Calculated properties

Sc6Ru5Ge (space group Immm) | PBEsol | volume: 16.2 A^3/atom
Ir4PtAl5 (space group No. 123), (110)-oriented surface, 8.3 Å film | HSE06 | theoretical band gap: 0.00 eV
RbGdTe4 (space group No. 125), (100)-oriented surface, 10.1 Å film | HSEsol | net magnetic moment μ: 1.17 μ_B/atom
Mg4Sb2N (space group No. 139) | vdW-DF3-opt2 | electronic DOS in a window of about ±0.4 eV centered on the Fermi energy: 0.393 states/eV per atom
Sr2IrAuIn4 (space group Amm2), neutral In vacancy (12-fold site), 32-atom cell | optPBE-vdW | electronic DOS in a window of about ±0.4 eV centered on the Fermi energy: 0.517 states/eV per atom
Sc4SbS3 (space group No. 194), point defect Pb(Sb), 1 in 6 | HSE06 | electronic DOS in a window of about ±0.4 eV centered on the Fermi energy: 0.429 states/eV per atom
Ti2NiAs (space group No. 2), point defect Pb(As), 1 in 8 | PBEsol (remark: doubtful: it relaxed to a cell whose proportions differ from the given one's by over 8%) | electronic DOS in a window of about ±0.4 eV centered on the Fermi energy: 0.912 states/eV per atom
WPtCu (space group No. 129), point defect V(Pt)^0, 54-atom cell | PBEsol | electronic DOS in a window of about ±0.4 eV centered on the Fermi energy: 0.421 states/eV per atom